Simulation summary

double perovskite cesium sodium iron chloride (at 300 K) was studied in r²SCAN+U+rVV10, where its median phonon mean free path for heat conduction equals 11 nm, its median velocity of the phonons responsible for heat conduction equals 1.8 km s⁻¹ and its median τph (heat carriers) equals 5.9 ps. Within DFT (r2SCAN), CuGePS (R3m) (at 300 K) is found to have a median phonon mean free path for heat conduction of 180 nm, a median velocity of the phonons responsible for heat conduction of 2.9 km s⁻¹ and a median τph (heat carriers) of 49 ps. Within DFT (r2SCAN), monticellite (calcium magnesium orthosilicate) (Pnma) (at 600 K) is found to have a median phonon mean free path for heat conduction of 11 nm, a median velocity of the phonons responsible for heat conduction of 4.0 km s⁻¹ and a median τph (heat carriers) of 2.6 ps. Within DFT (r2SCAN), langasite-type Ba3Ga2Ge4O14 (at 300 K) is found to have a median phonon mean free path for heat conduction of 68 nm, a median velocity of the phonons responsible for heat conduction of 2.8 km s⁻¹ and a median τph (heat carriers) of 16 ps.